Computed values

According to r2SCAN+D3(BJ), La6LuScO2 in Fm-3m has a cell volume per atom of 26.7 Å3/atom.

At the PET-OMAD-S (machine-learned potential) level, Zr2SiGeO8 in I-4 shows a speed of sound (shear waves, polycrystal) of 4.044 km/s and a Debye temperature Θ_D from the average sound velocity of 624.0 K.